DFT results

crystal  symmetry  case  functional  remark  E_f [eV]
Li2CuO2  Immm  neutral Li interstitial, 25-atom cell, from the pure elements  MACE-MPA-0+D3(BJ) (machine-learned potential)  -  -0.71
tetragonal Al2PSb  #115  neutral Sb vacancy (V_Sb), vs. pure elements, 32 atoms/cell  rSCAN  doubtful: it includes the strain energy of another functional's geometry  3.17